DFT results

RbIrS2 (R-3m), at the lattice parameters of CsIrS2 by HSE06 hybrid DFT → calculated band gap 2.2 eV
Sr2MnPbTe4 (P2/m) by optB88-vdW → maximum local spin moment 4.325 μB
NiRe2O8 (P-3m1), +3% equibiaxial strain in (0001) by rVV10 (remark: without LO-TO splitting) → maximum zone-center phonon frequency (no LO-TO splitting) 965 cm^-1
Ba2Ca2P2O (I4/mmm) by DD-r2SCANH → calculated lowest direct bandgap 1.539 eV
Ta2Li (P21/m), pressurized to 10 GPa by r2SCAN meta-GGA (remark: without LO-TO splitting) → maximum zone-center phonon frequency (no LO-TO splitting) 483 cm^-1
MgCd2HgSe4 (I-42m), +2.4% equibiaxial strain in (001) by GGA-PBEsol (remark: without LO-TO splitting) → maximum zone-center phonon frequency (no LO-TO splitting) 264 cm^-1
K2SnHfTe4 (P2/m) by SevenNet-l3i5 (machine-learned potential) → ΔEf -0.8 eV per atom
Y3Lu3WO12 (R3) by WC → calculated band gap 2.9 eV
Ca2La4Sn2ON (I4/mmm) by PBEsol+SOC → mean density of states in a window of roughly ±0.2 eV centred on EF 0.677 states/eV per atom
Co3Ga2B2 (Cmmm), at the lattice parameters of Co3Al2B2 by HSEsol → mean density of states in a window of roughly ±0.2 eV centred on EF 0.349 states/eV per atom
Sr2Li2CoO2S2 (I4/mmm), +1.5% strain applied along the [001] axis by MACE-MPA-0 (machine-learned potential) (remark: doubtful: it relaxed to a cell whose proportions differ from the given one's by over 8%) → lowest q = 0 optical phonon frequency ν_opt (minus sign if imaginary) 75.28 cm^-1
W2GaC (P63/mmc), pressurized to 4.5 GPa by MACE-MPA-0 (machine-learned potential) → average volume per atom 13 Å3/atom
Bi2Se3 (P-3m1) by rev-vdW-DF2 → lowest q = 0 optical phonon frequency ν_opt (minus sign if imaginary) 41.94 cm^-1
CaAgP (P63/mmc) by r2SCANh → calculated band gap 0.9 eV
BeZnS2 (Pmn21) by GGA-PBEsol → ΔEf -0.9 eV per atom
Y3InO (Pm-3m), at the lattice parameters of Y3AlO by MS2 → mean density of states in a window of roughly ±0.2 eV centred on EF 0.554 states/eV per atom
Ti6PdPt (Pm-3), +0.75% equibiaxial strain in (110) by EAM (force field) → energy relative to the unstrained structure 0.762 meV per atom, average of the two in-plane principal stresses (tension taken as positive) 0.926 GPa
In2Ga2PNAs2 (Pm) by PBEsol+D3(BJ) (remark: doubtful: it includes the strain energy of another functional's geometry) → mixing energy relative to InGaNAs and InGaPAs in the Pmn21 structure 25.28 meV per atom
Y2HfNbSi2 (P-4m2) by r2SCAN meta-GGA → resistivity ρ at 300 K 58 uOhm cm
Li2ScYSe4 (P2/m) by PET-MAD-S 1.6 (machine-learned potential) → ΔEf -1.9 eV per atom
PtZnC4N4 (P42/mcm) by r2SCAN+D3(BJ) (remark: without LO-TO splitting) → maximum zone-center phonon frequency (no LO-TO splitting) 2299 cm^-1
ordered Mg0.75Hg0.25Te (P-43m) by HSE06 hybrid DFT → calculated band gap 2.0 eV
HfNb2N (P4/nmm) by optB88-vdW (remark: doubtful: it includes the strain energy of another functional's geometry) → ΔEf -0.9 eV per atom
Zr3FeZn2 (P4/mmm) by GGA-PBEsol → average volume per atom 17 Å3/atom
LaNi2B2C (I4/mmm) by GGA-PBEsol → average volume per atom 11 Å3/atom
Al2GaB6 (R-3m) by GGA-PBEsol → mean density of states in a window of roughly ±0.4 eV centred on EF 0.130 states/eV per atom, VRH shear modulus G 101.4 GPa, VRH-averaged elastic modulus E 256.1 GPa, frequency of the highest optical mode at Γ in the computed cell 953.5 cm^-1, mixing energy relative to AlB2 and GaB2 in the P6/mmm structure 12.67 meV per atom, ν (Hill average) 0.264
CaPbO2S (P4mm) by MACE-MPA-0 (machine-learned potential) → ΔEf -1.6 eV per atom
KSnS3 (P-1) by r2SCAN meta-GGA → average electronic part of the relative permittivity 4.737, long-wavelength refractive index n∞ averaged over polarisation directions 2.176
MgHgGe2As4 (I-4), +2.4% strain applied along the [001] axis by r2SCAN meta-GGA → mean lateral strain ε_lat -0.811 %
HfTaCS (P-6m2) by PET-MAD-S 1.6 (machine-learned potential) → average volume per atom 14 Å3/atom
CsLiSe (P42/mmc) by mBEEF → ΔEf -0.8 eV per atom
HfZr5Al3N3 (Cm) by PET-OMat-S (machine-learned potential) → ΔEf -1.1 eV per atom